formula; system; method; remark; result
gaseous IrOCl; name: chlorooxoiridium; ωB97X-D3(BJ); -; "Ir Hirshfeld charge 0.23 e; O Hirshfeld charge -0.15 e; Cl Hirshfeld charge -0.07 e"
gaseous Ir(NH2)2⁻; singlet, anion of: diamidoiridium; ωB97X-D3(BJ); -; "Ir Hirshfeld charge -0.45 e; partial charge carried by each NH₂ moiety in the Hirshfeld scheme -0.27 e"
gaseous IrOBr2; name: dibromooxoiridium; ωB97X-D3(BJ); -; "Ir Hirshfeld charge 0.32 e; O Hirshfeld charge -0.17 e; Hirshfeld charge on each Br atom -0.07 e; Hirshfeld N_α − N_β for the Ir atom 0.58; Hirshfeld N_α − N_β for the O atom 0.37; integrated spin density on each Br atom (Hirshfeld partitioning) 0.02"
gaseous Ir(EtCp); name: (ethylcyclopentadienyl)iridium; ωB97X-D3(BJ); -; "Ir Hirshfeld charge 0.04 e; sum of Hirshfeld atomic charges over the ethylcyclopentadienyl ligand -0.04 e; Hirshfeld N_α − N_β for the Ir atom 1.60; Hirshfeld spin population on the ethylcyclopentadienyl ligand 0.40"
gaseous IrCp(CO)(SMe2)⁺; doublet, cation of: carbonyl(cyclopentadienyl)(dimethyl sulfide)iridium; ωB97X-D3(BJ); -; "Ir Hirshfeld charge 0.14 e; total Hirshfeld charge of the cyclopentadienyl group 0.34 e; Hirshfeld partial charge on the carbonyl (CO) ligand 0.08 e; Hirshfeld charge on the dimethyl sulfide ligand 0.44 e; Hirshfeld N_α − N_β for the Ir atom 0.55; Cp spin population (Hirshfeld) 0.27"
gaseous Ir(OAc); name: (acetato)iridium; ωB97X-D3(BJ); a ground state's spin is unsure; "Ir Hirshfeld charge 0.21 e; Hirshfeld charge on the acetato ligand -0.21 e; Hirshfeld N_α − N_β for the Ir atom 1.84; Hirshfeld spin population on the acetato ligand 0.16"
gaseous Ir(acac)(C2H4)⁺; doublet, cation of: (acetylacetonato)(ethylene)iridium; ωB97X-D3(BJ); -; "Ir Hirshfeld charge 0.58 e; Hirshfeld partial charge on the acetylacetonate (acac) group 0.22 e; Hirshfeld charge on the C2H4 ligand 0.20 e; Hirshfeld N_α − N_β for the Ir atom 0.95; Hirshfeld spin population on the acetylacetonato ligand 0.02; Hirshfeld spin population on the ethylene ligand 0.03"
gaseous IrH(CO)2⁻; doublet, anion of: dicarbonylhydridoiridium; ωB97X-D3(BJ); -; "Ir Hirshfeld charge -0.31 e; H Hirshfeld charge -0.19 e; Hirshfeld q_min(CO ligand) -0.27 e; highest sum of the C and O Hirshfeld charges within one carbonyl ligand -0.23 e; Hirshfeld N_α − N_β for the Ir atom 0.66; Hirshfeld N_α − N_β for the H atom 0.04"
gaseous Ir(NMe2)3⁺; doublet, cation of: tris(dimethylamido)iridium; ωB97X-D3(BJ); -; "Ir Hirshfeld charge 0.56 e; Hirshfeld fragment charge of each dimethylamide ligand 0.15 e; Hirshfeld N_α − N_β for the Ir atom 0.90; ρ_spin(Hirshfeld) per NMe₂ ligand 0.04"
gaseous IrO(OH)⁺; doublet, cation of: hydroxooxoiridium; ωB97X-D3(BJ); -; "Ir Hirshfeld charge 0.87 e; Hirshfeld (stockholder) charge of the terminal O directly attached to the central Ir -0.01 e; Hirshfeld charge on the OH ligand 0.14 e; Hirshfeld N_α − N_β for the Ir atom 0.90; Hirshfeld atomic spin population of the lone oxygen atom on the central iridium 0.10; sum of Hirshfeld spin populations on O and H of the hydroxo ligand 0.00"
gaseous IrO2Cl⁻; doublet, anion of: chlorodioxoiridium; ωB97X-D3(BJ); -; "Ir Hirshfeld charge 0.17 e; Hirshfeld charge on each O atom -0.42 e; Cl Hirshfeld charge -0.33 e; Hirshfeld N_α − N_β for the Ir atom 0.56; integrated spin density on each O atom (Hirshfeld partitioning) 0.23; Hirshfeld N_α − N_β for the Cl atom -0.01"
gaseous IrCp(NH3); name: ammine(cyclopentadienyl)iridium; ωB97X-D3(BJ); -; "Ir Hirshfeld charge -0.12 e; total Hirshfeld charge of the cyclopentadienyl group -0.15 e; Hirshfeld charge on the NH3 ligand 0.27 e; Hirshfeld N_α − N_β for the Ir atom 1.56; Cp spin population (Hirshfeld) 0.36; Hirshfeld spin population on the NH3 ligand 0.08"